r2SCAN meta-GGA run on Ag3VS4 (space group Pmn21) (remark: signs depend on the cell's orientation) finished: piezoelectric matrix element e15 (stress-charge form) = 0.14 C/m², piezoelectric matrix element e24 (stress-charge form) = 0.23 C/m², piezoelectric matrix element e31 (stress-charge form) = 0.30 C/m², piezoelectric matrix element e32 (stress-charge form) = 0.28 C/m², piezoelectric matrix element e33 (stress-charge form) = -0.36 C/m²
r2SCAN meta-GGA run on orthorhombic GaAlN2 (space group Pmc21, No. 26) (remark: signs depend on the cell's orientation) finished: piezoelectric matrix element e15 (stress-charge form) = -0.32 C/m², piezoelectric matrix element e24 (stress-charge form) = -0.32 C/m², piezoelectric matrix element e31 (stress-charge form) = -0.50 C/m², piezoelectric matrix element e32 (stress-charge form) = -0.48 C/m², piezoelectric matrix element e33 (stress-charge form) = 1.03 C/m²
r2SCAN+rVV10 and r2SCAN run on orthorhombic C2H6KN4O4P (space group Fdd2, No. 43) (remark: signs depend on the cell's orientation) finished: piezoelectric matrix element e15 (stress-charge form) = -0.10 C/m², piezoelectric matrix element e24 (stress-charge form) = -0.06 C/m², piezoelectric matrix element e31 (stress-charge form) = 0.00 C/m², piezoelectric matrix element e32 (stress-charge form) = -0.04 C/m², piezoelectric matrix element e33 (stress-charge form) = -0.10 C/m²
r2SCAN+U and HSE06 run on K3CrO4 (space group Fmm2) (remark: signs depend on the cell's orientation) finished: piezoelectric matrix element e15 (stress-charge form) = 0.18 C/m², piezoelectric matrix element e24 (stress-charge form) = 0.23 C/m², piezoelectric matrix element e31 (stress-charge form) = 0.49 C/m², piezoelectric matrix element e32 (stress-charge form) = 0.23 C/m², piezoelectric matrix element e33 (stress-charge form) = 0.39 C/m²
r2SCAN+U and HSE06 run on triclinic LaCuFeO4(O2) (space group P1, No. 1) (remark: signs depend on the cell's orientation) finished: piezoelectric matrix element e21 (stress-charge form) = -0.50 C/m², piezoelectric matrix element e22 (stress-charge form) = -0.39 C/m², piezoelectric matrix element e23 (stress-charge form) = -0.34 C/m², piezoelectric matrix element e24 (stress-charge form) = -0.32 C/m², piezoelectric matrix element e25 (stress-charge form) = 0.19 C/m², piezoelectric matrix element e26 (stress-charge form) = 0.18 C/m²
r2SCAN+rVV10 and r2SCAN run on ZnIn2Te2Se2 (space group C2) (remark: signs depend on the cell's orientation) finished: piezoelectric matrix element e14 (stress-charge form) = 0.03 C/m², piezoelectric matrix element e16 (stress-charge form) = 0.21 C/m², piezoelectric matrix element e21 (stress-charge form) = 0.18 C/m², piezoelectric matrix element e22 (stress-charge form) = 0.02 C/m², piezoelectric matrix element e23 (stress-charge form) = -0.19 C/m², piezoelectric matrix element e25 (stress-charge form) = 0.03 C/m²
r2SCAN+U and HSE06 run on Bi6FeNb3O18 (space group P1) (remark: signs depend on the cell's orientation) finished: piezoelectric matrix element e11 (stress-charge form) = 0.38 C/m², piezoelectric matrix element e12 (stress-charge form) = -0.26 C/m², piezoelectric matrix element e13 (stress-charge form) = 0.56 C/m², piezoelectric matrix element e14 (stress-charge form) = -0.32 C/m², piezoelectric matrix element e15 (stress-charge form) = -0.19 C/m², piezoelectric matrix element e16 (stress-charge form) = -4.05 C/m²
r2SCAN and HSE06 run on monoclinic MgP3O9 (space group Cc, No. 9) (remark: signs depend on the cell's orientation) finished: piezoelectric matrix element e31 (stress-charge form) = -0.37 C/m², piezoelectric matrix element e32 (stress-charge form) = -0.62 C/m², piezoelectric matrix element e33 (stress-charge form) = -0.09 C/m², piezoelectric matrix element e35 (stress-charge form) = 0.10 C/m²
r2SCAN meta-GGA run on trigonal AlSiCN (space group P3m1, No. 156) (remark: signs depend on the cell's orientation) finished: piezoelectric matrix element e15 (stress-charge form) = 0.29 C/m², piezoelectric matrix element e22 (stress-charge form) = 0.17 C/m², piezoelectric matrix element e31 (stress-charge form) = 0.41 C/m², piezoelectric matrix element e33 (stress-charge form) = -1.01 C/m²
r2SCAN meta-GGA run on half-Heusler LiZnAs (space group F-43m) (remark: signs depend on the cell's orientation) finished: piezoelectric matrix element e14 (stress-charge form) = 0.68 C/m²
r2SCAN meta-GGA run on tetragonal BeCdGe2As4 (space group I-4, No. 82) (remark: signs depend on the cell's orientation) finished: piezoelectric matrix element e14 (stress-charge form) = 0.08 C/m², piezoelectric matrix element e15 (stress-charge form) = 0.02 C/m², piezoelectric matrix element e31 (stress-charge form) = 0.05 C/m², piezoelectric matrix element e36 (stress-charge form) = 0.17 C/m²
r2SCAN meta-GGA run on tetragonal B2AsP (space group I-42d, No. 122) (remark: signs depend on the cell's orientation) finished: piezoelectric matrix element e14 (stress-charge form) = 0.17 C/m², piezoelectric matrix element e36 (stress-charge form) = 0.16 C/m²
r2SCAN+rVV10 and r2SCAN run on tetragonal Ag2GaAlSe4 (space group I-4, No. 82) (remark: signs depend on the cell's orientation) finished: piezoelectric matrix element e14 (stress-charge form) = 0.33 C/m², piezoelectric matrix element e15 (stress-charge form) = 0.00 C/m², piezoelectric matrix element e31 (stress-charge form) = 0.01 C/m², piezoelectric matrix element e36 (stress-charge form) = 0.08 C/m²
r2SCAN meta-GGA run on SrZnB2O5 (space group C2) (remark: signs depend on the cell's orientation) finished: piezoelectric matrix element e34 (stress-charge form) = 0.20 C/m², piezoelectric matrix element e36 (stress-charge form) = -0.34 C/m²
r2SCAN+rVV10 and r2SCAN run on hexagonal Hg3AsSe4I (space group P63mc, No. 186) (remark: signs depend on the cell's orientation) finished: piezoelectric matrix element e15 (stress-charge form) = -0.07 C/m², piezoelectric matrix element e31 (stress-charge form) = -0.01 C/m², piezoelectric matrix element e33 (stress-charge form) = 0.17 C/m²
r2SCAN meta-GGA run on tetragonal Hf2ZrPt4Sb4 (space group I-42m, No. 121) (remark: signs depend on the cell's orientation) finished: piezoelectric matrix element e14 (stress-charge form) = 0.04 C/m², piezoelectric matrix element e36 (stress-charge form) = 0.07 C/m²
r2SCAN meta-GGA run on orthorhombic Rb2Be2Si2O7 (space group Pnn2, No. 34) (remark: signs depend on the cell's orientation) finished: piezoelectric matrix element e15 (stress-charge form) = -0.01 C/m², piezoelectric matrix element e24 (stress-charge form) = -0.01 C/m², piezoelectric matrix element e31 (stress-charge form) = 0.03 C/m², piezoelectric matrix element e32 (stress-charge form) = 0.05 C/m², piezoelectric matrix element e33 (stress-charge form) = 0.05 C/m²
r2SCAN and HSE06 run on Cs4Cu3F10 (space group C2) (remark: signs depend on the cell's orientation) finished: piezoelectric matrix element e34 (stress-charge form) = 0.00 C/m², piezoelectric matrix element e36 (stress-charge form) = 0.06 C/m²
r2SCAN+rVV10 and r2SCAN run on orthorhombic CsTbSiS4 (space group P212121, No. 19) (remark: signs depend on the cell's orientation) finished: piezoelectric matrix element e14 (stress-charge form) = 0.00 C/m², piezoelectric matrix element e25 (stress-charge form) = 0.02 C/m², piezoelectric matrix element e36 (stress-charge form) = -0.04 C/m²
r2SCAN meta-GGA run on tetragonal Mg2SnGeP4 (space group I-4, No. 82) (remark: signs depend on the cell's orientation) finished: piezoelectric matrix element e14 (stress-charge form) = 0.12 C/m², piezoelectric matrix element e15 (stress-charge form) = 0.02 C/m², piezoelectric matrix element e31 (stress-charge form) = -0.01 C/m², piezoelectric matrix element e36 (stress-charge form) = 0.14 C/m²
PBEsol+U run on triclinic SrV3(BO3)4 (space group P1, No. 1) (remark: signs depend on the cell's orientation) finished: piezoelectric matrix element e31 (stress-charge form) = 0.08 C/m², piezoelectric matrix element e32 (stress-charge form) = -0.18 C/m², piezoelectric matrix element e33 (stress-charge form) = -0.46 C/m², piezoelectric matrix element e34 (stress-charge form) = 0.33 C/m², piezoelectric matrix element e35 (stress-charge form) = -0.28 C/m², piezoelectric matrix element e36 (stress-charge form) = -0.18 C/m²
r2SCAN meta-GGA run on orthorhombic Ba4CaCu2O6(CO3) (space group Amm2, No. 38) (remark: Its Cu is formally divalent, but has no moment here. Opposed spins weren't tried, and may lie lower and have a far wider gap, so this state and its values may be false; signs depend on the cell's orientation) finished: piezoelectric matrix element e15 (stress-charge form) = 0.01 C/m², piezoelectric matrix element e24 (stress-charge form) = -0.01 C/m², piezoelectric matrix element e31 (stress-charge form) = 0.14 C/m², piezoelectric matrix element e32 (stress-charge form) = 0.17 C/m², piezoelectric matrix element e33 (stress-charge form) = 0.17 C/m²
r2SCAN meta-GGA run on ferroelectric LiTaO3 (space group R3c) (remark: signs depend on the cell's orientation) finished: piezoelectric matrix element e15 (stress-charge form) = 2.93 C/m², piezoelectric matrix element e22 (stress-charge form) = 2.09 C/m², piezoelectric matrix element e31 (stress-charge form) = 0.03 C/m², piezoelectric matrix element e33 (stress-charge form) = 1.67 C/m²; vs observed: piezoelectric coefficient e15 2.609 C/m², piezoelectric coefficient e31 -0.1 C/m² (single crystal), piezoelectric coefficient e33 1.9 C/m² (trigonal, single crystal)
r2SCAN meta-GGA run on rhombohedral ZnAlAsSe (space group R3m, No. 160) (remark: signs depend on the cell's orientation) finished: piezoelectric matrix element e15 (stress-charge form) = 0.05 C/m², piezoelectric matrix element e22 (stress-charge form) = 0.05 C/m², piezoelectric matrix element e31 (stress-charge form) = 0.09 C/m², piezoelectric matrix element e33 (stress-charge form) = 0.07 C/m²